Calculated properties

Ag5CuTi4 (Amm2, #38) by hybrid DFT (HSE06) => calculated bandgap 0.00 eV
In5SrY4 (P4/mmm, #123) by HISS => calculated bandgap 0.00 eV
FeMn5Pt4 (Amm2, #38) by DFT (r2SCAN) => calculated bandgap 0.00 eV
GePt6Sc8Sn (Fmm2, #42) by DFT-PBEsol => calculated bandgap 0.00 eV
BrCl2Li2Rb (Immm, #71) by DFT-PBEsol => calculated bandgap 4.84 eV
ScTe2Y2 (P4/mbm, #127), (101) face, 12.4 Å slab by r2SCAN+SOC => calculated bandgap 0.00 eV
AgGa2Sc8 (C2/m, #12), (110) face, 4.4 Å slab by HSE12 => calculated bandgap 0.00 eV
Ge2Ru3V (P4/mmm, #123) by HSE12 => calculated bandgap 0.00 eV
BaBiFS2 (P4/nmm, #129), (100) face, 6.3 Å slab by vdW-DF3-opt1 => calculated bandgap 0.21 eV
C2GeSi7 (P1, #1) by DFT (LDA) => calculated bandgap 0.00 eV
Ge3Pt12Si (P-42m, #111) by DFT-PBEsol => calculated bandgap 0.00 eV
BaIn2Ir (Cmcm, #63), (001) face, 8.1 Å slab by hybrid DFT (HSE06) => calculated bandgap 0.00 eV